Simulation summary

Crystal; Case; Method; Remark; Result
Si(100)-2×1 slab with the dangling bond of every dimer atom saturated by one H; reaction Si-H* + SiH3(NSi2H6) → Si-SiH3* + disilazane (ligand exchange on a hydrogen-ended surface), in-plane supercell area of 1.18 nm²; HSE06-D3(BJ)//r²SCAN+rVV10 with a ωB97M-V cluster correction; not checked against measurements; "activation energy Ea measured from the adsorbed state 1.78 eV; saddle-point energy relative to the reactant asymptote 1.18 eV; activation barrier for the reverse reaction, starting from the adsorbed products 1.29 eV; overall energy barrier including desorption (largest rise from any state to a subsequent one) 1.78 eV"
amorphous SiO2 with 4.1 F/nm²; "etch step (*O)2SiF2 + Cl(g) → (*O)SiClF2 + *O• (Cl• breaking the Si-O back bond, from the Si side; once the site has reacted with 1 HF), 1.45 nm² cell, Si site starting with 1.56 and 1.57 Å bonds to F and 1.60 and 1.60 Å bonds to O"; RPBE//r²SCAN+rVV10; "r2SCAN+rVV10 missed its lab check on barriers; one patch of a glass that a learned potential made; one site of one small amorphous model; semilocal DFT tends to lower or remove radicals' barriers; the surface is metastable, as it has a lower form"; "Ea from the adsorbed state 1.05 eV; reverse reaction barrier 0.00 eV; overall energy barrier (largest energy rise from any state to any later state) 1.29 eV"